First-principles data

crystal  space group  case  theory  remark  result
Zr5WC3  P3m1  -  GGA-PBEsol  -  E_f -0.5 eV atom⁻¹
Al2CuTi3  P2/m, monoclinic  -  r²SCAN  -  E_f -0.3 eV atom⁻¹
Mn3Co4Ge  I4/mmm  -  r²SCAN  -  net magnetic moment μ 1.6 μB per atom
Pb4Se2SnTe3  R3m, rhombohedral  -  PET-OMAD-S (machine-learned potential)  -  lowest zone-center optical phonon frequency (negative if imaginary) 31.63 1/cm
Ca2Cl6InK  R3, rhombohedral  on the lattice of KCa2InBr6  DD-r2SCANH  -  theoretical lowest direct bandgap 6.805 eV
Y2Sc2GaN5  Immm  -  GGA-PBEsol  -  m_e* 0.29 m0
N6NbTa3Ti2  R3, rhombohedral  on the lattice of Ti2NbMo3N6  GGA-PBEsol  -  theoretical band gap 0.0 eV
BeCdMgSe4Zn  I-4, tetragonal  -  HSE  -  E_f -1.0 eV atom⁻¹
NbTi3Sb2P2  P3m1  +3% uniaxial strain along [0001]  WC  -  N(E) within ~0.2 eV of E_F 0.462 states/eV per atom
B2Co3Sc  P6/mmm, hexagonal  -  WC  -  N(E) within ~0.2 eV of E_F 0.531 states/eV per atom
HgSSn  P3m1, trigonal  -  MS0  -  theoretical lowest direct bandgap 0.953 eV
BaMg2O5Sr2  C2/m, monoclinic  -  GGA-PBEsol  -  E_f -2.5 eV atom⁻¹
HfIrCuAl  F-43m  -  MS0  -  theoretical band gap 0.0 eV
KTl2TaO4  Cm  -1.5% biaxial strain in the (001) plane, other dimensions held  DD-RSH-CAM  -  theoretical lowest direct bandgap 4.850 eV
LiRbS  F-43m, cubic  -  PET-MAD-S 1.6 (machine-learned potential)  without LO-TO splitting  highest-frequency Γ mode without LO–TO splitting 189 1/cm
OsSi2  P4/mmm, tetragonal  -  r²SCAN  -  volume 15 Å^3/atom